Simulation summary

monoclinic AuBaCuO₄ in C2/c was studied in DFT-HSE06, where its theoretical electronic band gap equals 2.32 eV. Within DFT-r2SCAN, Cu in dilute solid solution in rhombohedral Co₃Fe₄ in R3̄m is found to have a Cu solution energy E_sol of 0.22 eV, an enthalpy of dissolution per Cu atom at saturation of 0.22 eV, a change in supercell volume due to one Cu atom of 0.0 Å^3 and a solution enthalpy difference (at saturation minus from the element) of 0.00 eV. Within r2SCAN+rVV10, the (001) orthorhombic CdSe₃Th surface in Cmcm is found to have an E_surf of 0.69 J/m². Within r2SCAN+rVV10, monoclinic LaLuSe₃ in P2₁/m is found to have a magnetization M of 0.00 μB per atom. Within r2SCAN+rVV10, K6H4O in R-3c is found to have a bulk modulus K of 13 GPa. the (112) tetragonal NdO₄Ta surface in I4₁/a was studied in DFT-r2SCAN, where its E_surf equals 1.20 J/m². monoclinic BiO₃Sc in C2/c was studied in r2SCAN+rVV10, where its magnetization M equals 0.00 μB per atom. Within DFT-HSE06, monoclinic F₈PbY₂ in C2/m is found to have a theoretical electronic band gap of 7.35 eV. the (010) orthorhombic BrCuHgTe surface in Pmma was studied in DFT-r2SCAN, where its E_surf equals 0.21 J/m². monoclinic Cs₂Cu₃Se₄ in C2/m was studied in DFT-r2SCAN, where its magnetization M equals 0.00 μB per atom. cubic O₇Y₂Zr₂ in Fd3̄m was studied in HSE06 with spin-orbit coupling where it matters, at 300 K, where its conduction-band DOS effective mass from HSE06 equals 0.73 m₀. Within DFT-HSE06, triclinic As₁₅Cd₈Mo in P1 is found to have a theoretical electronic band gap of 0.72 eV. Within DFT-r2SCAN, Mn2AlTe4 in Fd-3m is found to have a V/N of 28.3 A^3/atom. cubic Co₇GeN in F4̄3m was studied in DFT-r2SCAN, where its magnetization M equals 1.08 μB per atom. The (100) surface of ZnBeSe2 in Pmn21 was studied in DFT-r2SCAN, where its valence band maximum below the vacuum level equals 6.13 eV. Within DFT-r2SCAN, InGaAs2 in Pna21 is found to have a magnetization M of 0.00 μB per atom.